We ran r2SCAN-D4//ωB97X-D3(BJ) on the gas-phase dissociative ionization e⁻ + SnCl3(OSiMe3) → SnCl2(OSiMe3)⁺ (rearranged) + Cl + 2 e⁻ (remark: not checked against measurements) and found that its E$_{th}$ (thermochemical, 0 K) is 10.40 eV.
We ran CCSD(T)//ωB97X-D3(BJ) on electron-impact ion-pair formation from gas-phase InBr$_2$ giving InBr⁺ and Br⁻ (remark: not checked against measurements) and found that its E$_{th}$ (thermochemical, 0 K) is 7.35 eV.
When the gas-phase ion-pair formation e⁻ + SnMeI → SnMe⁺ + I⁻ + e⁻ is calculated with ωB97M-V//ωB97X-D3(BJ) (remark: not checked against measurements), the E$_{th}$ (thermochemical, 0 K) is 6.50 eV.
When the gas-phase dissociative ionization e⁻ + AlEt → Al + C2H5⁺ + 2 e⁻ is calculated with r2SCAN-D4//ωB97X-D3(BJ) (remark: not checked against measurements), the E$_{th}$ (thermochemical, 0 K) is 10.77 eV.
When the gas-phase dissociative electron attachment e⁻ + HfCp2H → HfCpH⁻ + Cp is calculated with ωB97M-V//ωB97X-D3(BJ) (remark: not checked against measurements), the E$_{th}$ (thermochemical, 0 K) is 4.56 eV.
When the ionizing collision of an electron with a free RuO$_2$(OH)$_2$ molecule producing RuO(OH)$_2$ + O⁺ + 2e is calculated with B2GP-PLYP-D3(BJ)//ωB97X-D3(BJ) (remark: not checked against measurements; a ground state's spin is unsure), the E$_{th}$ (thermochemical, 0 K) is 18.28 eV.
When dissociative electron capture by HfCl(OH)$_2$ in the gas phase giving HfCl(OH) + OH⁻ is calculated with ωB97M-V//ωB97X-D3(BJ) (remark: not checked against measurements; the spin-orbit correction may lower a closed shell slightly too much), the E$_{th}$ (thermochemical, 0 K) is 3.73 eV.
When the gas-phase dissociative ionization e⁻ + ZnMe(NHMe) → ZnMe⁺ + NHMe + 2 e⁻ is calculated with ωB97M-V//ωB97X-D3(BJ) (remark: not checked against measurements), the E$_{th}$ (thermochemical, 0 K) is 10.50 eV.
We ran ωB97M-V//ωB97X-D3(BJ) on the ion-pair process e⁻ + AlCl2(NH3) → [AlCl2]⁻ + [NH3]⁺ + e⁻ (gas phase) (remark: not checked against measurements) and found that its E$_{th}$ (thermochemical, 0 K) is 8.81 eV.
When the gas-phase dissociative electron attachment e⁻ + SeMeBr → SeBr⁻ + CH3 is calculated with r2SCAN-D4//ωB97X-D3(BJ) (remark: not checked against measurements), the E$_{th}$ (thermochemical, 0 K) is 0.01 eV.
When the gas-phase dissociative ionization e⁻ + Ta(NtBu)(NEtMe)3 → Ta(NEtMe)3⁺ + NtBu + 2 e⁻ is calculated with PBE0-D3(BJ)//ωB97X-D3(BJ) (remark: not checked against measurements), the E$_{th}$ (thermochemical, 0 K) is 10.81 eV.
We ran r2SCAN-D4//ωB97X-D3(BJ) on the gas-phase ion-pair formation e⁻ + InMe3(C2H4) → InMe3⁻ + C2H4⁺ + e⁻ (remark: not checked against measurements) and found that its E$_{th}$ (thermochemical, 0 K) is 10.12 eV.
When the gas-phase dissociative electron attachment e⁻ + WO(OMe) → W(OMe) + O⁻ is calculated with B2GP-PLYP-D3(BJ)//ωB97X-D3(BJ) (remark: not checked against measurements; a ground state's spin is unsure), the E$_{th}$ (thermochemical, 0 K) is 6.46 eV.
We ran B2GP-PLYP-D3(BJ)//ωB97X-D3(BJ) on the electron-impact fragmentation of MoH$_3$ gas into a rearranged MoH$_2$⁺ cation and the atomic anion H⁻ (remark: not checked against measurements) and found that its E$_{th}$ (thermochemical, 0 K) is 8.82 eV.
We ran B2GP-PLYP-D3(BJ)//ωB97X-D3(BJ) on the gas-phase ion-pair formation e⁻ + MoO(OH) → Mo(OH)⁺ + O⁻ + e⁻ (remark: not checked against measurements) and found that its E$_{th}$ (thermochemical, 0 K) is 12.93 eV.
When the gas-phase dissociative ionization e⁻ + BClBr → BCl + Br⁺ + 2 e⁻ is calculated with CCSD(T)//ωB97X-D3(BJ) (remark: not checked against measurements), the E$_{th}$ (thermochemical, 0 K) is 14.19 eV.
We ran B2GP-PLYP-D3(BJ)//ωB97X-D3(BJ) on the gas-phase dissociative electron attachment e⁻ + MoO2(Me-amd)2 → MoO2(Me-amd) + Me-amd⁻ (Me-amd: N,N'-dimethylacetamidinato) (remark: not checked against measurements) and found that its E$_{th}$ (thermochemical, 0 K) is 1.47 eV.
We ran ωB97M-V//ωB97X-D3(BJ) on the gas-phase dissociative electron attachment e⁻ + ZnHCl → ZnCl⁻ + H (remark: not checked against measurements) and found that its E$_{th}$ (thermochemical, 0 K) is 1.27 eV.
We ran PBE0-D3(BJ)//ωB97X-D3(BJ) on the gas-phase ion-pair formation e⁻ + HfMeCl → HfCl⁺ + CH3⁻ + e⁻ (remark: not checked against measurements) and found that its E$_{th}$ (thermochemical, 0 K) is 10.11 eV.
When dissociative electron attachment to gas-phase CBrI yielding CI⁻ + Br is calculated with B2GP-PLYP-D3(BJ)//ωB97X-D3(BJ) (remark: not checked against measurements), the E$_{th}$ (thermochemical, 0 K) is 0.96 eV.
We ran CCSD(T)//ωB97X-D3(BJ) on WOI⁺ formation from gas-phase WOI$_2$ (e⁻ + WOI$_2$ → WOI⁺ + I + 2e⁻) (remark: not checked against measurements; some of this molecule's thresholds have a large triples correction) and found that its E$_{th}$ (thermochemical, 0 K) is 11.44 eV.
When the gas-phase dissociative electron attachment e⁻ + SiH3(SiMe3) → SiH2(SiMe3) + H⁻ is calculated with r2SCAN-D4//ωB97X-D3(BJ) (remark: not checked against measurements), the E$_{th}$ (thermochemical, 0 K) is 2.88 eV.
We ran CCSD(T)//ωB97X-D3(BJ) on the gas-phase ion-pair formation e⁻ + SnH2Me → SnH2⁺ (as loosely held pieces) + CH3⁻ + e⁻ (remark: not checked against measurements) and found that its E$_{th}$ (thermochemical, 0 K) is 9.39 eV.
When the gas-phase dissociative electron attachment e⁻ + YCl2(OiPr) → YCl(OiPr) + Cl⁻ is calculated with r2SCAN-D4//ωB97X-D3(BJ) (remark: not checked against measurements), the E$_{th}$ (thermochemical, 0 K) is 1.71 eV.